- LuSi (Cmcm), O_{i}: RPBE + defect scattering theory (remark: not checked against measurements) average residual resistivity per at.% over crystal directions, dilute limit 28.5 μΩ cm per at.%
- OsSi (Pm-3m), Cl_{i}: PBEsol + defect scattering theory (remark: not checked against measurements; may not be converged with the cell's size; spin-orbit coupling would change it) Δρ0/c in the dilute limit 17.4 μΩ cm per at.%
- MoSi2 (I4/mmm), interstitial H: RPBE + defect scattering theory (remark: not checked against measurements; only the initial slope, as a whole at.% may add far less; may not be converged with the cell's size) average residual resistivity per at.% over crystal directions, dilute limit 10.2 μΩ cm per at.%
- Ni2Si (Pnma), off-center substitutional H at the Ni site, Ni 4c site with nearest-neighbor Si at 2.32 Å: LAK + defect scattering theory (remark: not checked against measurements) average residual resistivity per at.% over crystal directions, dilute limit 12.0 μΩ cm per at.%